Simulation summary

We ran LAK on the N_O defect (site 4 of 6) in SbTiNbO6 (P-1, triclinic) (4.17% N) and found that its net spin magnetic moment per cell is 1 Bohr magnetons and its maximum site-projected spin moment is 0.589 Bohr magnetons.
When the V_Al^0 defect in ordered Ga1.5Al0.5NP (Cm, monoclinic) (32-atom cell) is calculated with r2SCAN+D3(BJ)-ATM, the net spin magnetic moment per cell is 1 Bohr magnetons and the maximum site-projected spin moment is 0.310 Bohr magnetons.
When a neutral B vacancy in GaBN2 (P3m1) (36-atom cell) is calculated with DFT (LDA) (remark: doubtful: the moment doesn't fit the electron count, so bands are partly filled on this k-mesh), the net spin magnetic moment per cell is 1.889 Bohr magnetons and the maximum site-projected spin moment is 0.469 Bohr magnetons.
We ran DFT-PBEsol on a neutral O interstitial in calcite-type FeBO3 (R-3c) (40-atom cell) and found that its net spin magnetic moment per cell is 0.000 Bohr magnetons and its maximum site-projected spin moment is 3.594 Bohr magnetons.
We ran DFT-PBE on a neutral Sn vacancy in CdSnO3 (C2/m) (30-atom cell) and found that its net spin magnetic moment per cell is 4.001 Bohr magnetons and its maximum site-projected spin moment is 0.706 Bohr magnetons.
We ran DFT-r2SCAN on Ti-site vanadium in TiSiO4 (titanium orthosilicate) (I41md, tetragonal) (25% V) and found that its net spin magnetic moment per cell is 1 Bohr magnetons and its maximum site-projected spin moment is 0.847 Bohr magnetons.
We ran DFT-PBE on the V_Se^0 defect (site 1 of 3) in a sheet of ordered Sb2S0.5Se2.5 (20-atom cell) (remark: doubtful) and found that its net spin magnetic moment per cell is 0.181 Bohr magnetons and its maximum site-projected spin moment is 0.055 Bohr magnetons.
We ran PBE+D3(BJ) on the Pb_Al defect in α-calcium pentafluoroaluminate (C2/c, monoclinic) (1 in 4) and found that its net spin magnetic moment per cell is 1 Bohr magnetons and its maximum site-projected spin moment is 0.574 Bohr magnetons.
When the Ba_K defect in ordered Rb0.5K0.5H (R-3m, rhombohedral) (1 in 7) is calculated with revPBE+D3(BJ) (remark: doubtful: the moment doesn't fit the electron count, so bands are partly filled on this k-mesh), the net spin magnetic moment per cell is 0.860 Bohr magnetons and the maximum site-projected spin moment is 0.366 Bohr magnetons.
When the Bi_Se defect in ordered CuAl0.5Ga0.5Se2 (I-4, tetragonal) (1 in 16) is calculated with DFT-PBE (remark: doubtful), the net spin magnetic moment per cell is 0.107 Bohr magnetons and the maximum site-projected spin moment is 0.016 Bohr magnetons.
We ran DFT-PBEsol on the Ga_Ge defect (4-fold site) in γ-germanium nitride (Fd-3m, cubic) (1 in 12) (remark: doubtful: the moment doesn't fit the electron count, so bands are partly filled on this k-mesh) and found that its net spin magnetic moment per cell is 0.776 Bohr magnetons and its maximum site-projected spin moment is 0.034 Bohr magnetons.
We ran HSE06@PBE on the P_Se defect in SiSe2 (silicon diselenide) (C2/c, monoclinic) (1 in 24) and found that its net spin magnetic moment per cell is 1 Bohr magnetons and its maximum site-projected spin moment is 0.242 Bohr magnetons.
When the Sn_Ga defect (site 3 of 3) in ordered In0.25Ga0.75Se (P3m1, trigonal) (16.7% Sn) is calculated with B3LYP (remark: doubtful), the net spin magnetic moment per cell is 0.500 Bohr magnetons and the maximum site-projected spin moment is 0.096 Bohr magnetons.
We ran PBE+D3(BJ) on the P_O defect (6-fold site) in A-lanthanum oxide (under +1.5% of biaxial strain in the (0001) plane, 1 in 18) and found that its net spin magnetic moment per cell is 1 Bohr magnetons and its maximum site-projected spin moment is 0.313 Bohr magnetons.
We ran DFT-r2SCAN on the V_Ti^0 defect (site 1 of 2) in ordered Hf0.25Zr0.25Ti0.5O2 (Cmm2, orthorhombic) (24-atom cell) (remark: doubtful) and found that its net spin magnetic moment per cell is 4 Bohr magnetons.
When the Ga_Se^0 defect (site 1 of 2) in GaSe (gallium selenide) (P-6m2, hexagonal) (32-atom cell) is calculated with PBE+D3 (remark: doubtful: the moment doesn't fit the electron count, so bands are partly filled on this k-mesh), the net spin magnetic moment per cell is 0.556 Bohr magnetons and the maximum site-projected spin moment is 0.239 Bohr magnetons.
We ran DFT-r2SCAN on a neutral Ta vacancy in M-YTaO4 (C2/c) (24-atom cell) and found that its net spin magnetic moment per cell is 5 Bohr magnetons and its maximum site-projected spin moment is 1.031 Bohr magnetons.
When the B_Si defect (site 2 of 2) in SnSi2N4 (P21/m, monoclinic) (1 in 8) is calculated with AM05 (remark: doubtful: the moment doesn't fit the electron count, so bands are partly filled on this k-mesh), the net spin magnetic moment per cell is 0.631 Bohr magnetons and the maximum site-projected spin moment is 0.171 Bohr magnetons.
We ran TPSS on the N_O defect (6-fold site) in BaZrO3 (barium zirconate) (I4/mcm, tetragonal) (16.7% N) and found that its net spin magnetic moment per cell is 1 Bohr magnetons and its maximum site-projected spin moment is 0.552 Bohr magnetons.
We ran DFT-PBEsol on the Sb_S defect (site 6 of 6) in ordered Mg0.125Zn0.875S0.75Se0.25 (P3m1, trigonal) (5.56% Sb) (remark: doubtful: the moment doesn't fit the electron count, so bands are partly filled on this k-mesh) and found that its net spin magnetic moment per cell is 0.750 Bohr magnetons and its maximum site-projected spin moment is 0.167 Bohr magnetons.
We ran DFT-PBEsol on the Sc_i^0 defect in ScInSi2O7 (C2, monoclinic) (33-atom cell) and found that its net spin magnetic moment per cell is 1 Bohr magnetons and its maximum site-projected spin moment is 0.415 Bohr magnetons.
We ran r2SCAN+D3(BJ) on the Al_Nb^0 defect in ordered AlTa0.5Nb0.5O4 (Pnc2, orthorhombic) (48-atom cell) and found that its net spin magnetic moment per cell is 2 Bohr magnetons and its maximum site-projected spin moment is 0.583 Bohr magnetons.
We ran DFT (LDA) on the V_Si^0 defect (site 3 of 4) in GeSi2N4 (Pm, monoclinic) (28-atom cell) (remark: doubtful: the moment doesn't fit the electron count, so bands are partly filled on this k-mesh) and found that its net spin magnetic moment per cell is 2.663 Bohr magnetons and its maximum site-projected spin moment is 0.331 Bohr magnetons.
When the Br_S defect (site 2 of 3) in HfSnS3Se (P3m1, trigonal) (1 in 12) is calculated with DFT-PBEsol (remark: doubtful), the net spin magnetic moment per cell is 0.343 Bohr magnetons and the maximum site-projected spin moment is 0.056 Bohr magnetons.